DFT results

r²SCAN+rVV10 predicts that bis(ethylcyclopentadienyl)ruthenium adsorbed on a full inhibitor layer of bis(dimethylamino)dimethylsilane (bound by SiMe2(NMe2)2 + H* → SiC4H12N* + C2H7N; 2.1 per nm²), less one molecule per cell, on amorphous SiO2 with 4.1 OH per nm² (1.45 nm² cell) (remark: one patch of a glass that a learned potential made; the reference layer relaxed to a lower form; the slab has a lower form) has a shortest hydrogen–silicon distance, from the molecule to the surface of 2.91 Å, a Δz of the precursor's Ru from the undisturbed layer's top heavy atom, positive above it of 0.3 Å and a net charge of the adsorbed molecule by Bader charge analysis of 0.01 e.